## alpha-GeSe (Pnma)
rSCAN results
electron band mass: 0.23 mₑ